First-principles data

Calculations on an N atom (in C4H12N2Si; bonded to 2 C and Si) of the adsorbed product of the step O-SiH(NMe2)2* + H → O-Si(NMe2)2* + H2 (earlier: SiH(NMe2)3 binds at O-H and loses NMe2 as HNMe2) on (101)-oriented α-cristobalite SiO₂ with a single-silanol surface concentration of 4.9 × 10¹⁴ cm⁻² (adsorbed at an areal density of 0.61/nm²) with HSE06 ΔSCF on r2SCAN+rVV10 geometries (remark: not checked against measurements; the product may have lower forms) yield a N 1s core-level shift relative to N bonded to 2 C and Si in gas-phase SiH(NMe2)3 of 0.36 eV. Calculations on interstitial N next to interstitial N in monoclinic HfO2 (P21/c) (charge 0, atom: N with 1 N at 1.14 Å and 3 Hf at 2.26 to 2.88 Å, part of the defect) with HSE06 ΔSCF on r2SCAN geometries (remark: such values missed their lab check) yield a N 1s core-level shift with respect to N_O in the -1 charge state of 5.94 eV.